First-principles data

| crystal | space group | theory | result |
|---|---|---|---|
| BaSrPBr | R3m | r2SCAN+rVV10 | n-type DOS effective mass 1.1 mₑ; effective DOS N<sub>c</sub> (T = 300 K) 3e+19 per cm³; energy difference between the first and second conduction bands 1.86 eV; effective mass (holes) 3.8 mₑ; m*<sub>DOS</sub>,h 17 mₑ; VB effective density of states at 300 K 1.8e+21 per cm³ |
| LaMnN2 | Pmmn | DFT (r2SCAN) | n-type DOS effective mass 0.88 mₑ; effective DOS N<sub>c</sub> (T = 300 K) 2.1e+19 per cm³; splitting between the lowest CB and the next like-spin CB 0.20 eV; effective mass (holes) 2.4 mₑ; m*<sub>DOS</sub>,h 4.9 mₑ; VB effective density of states at 300 K 2.7e+20 per cm³ |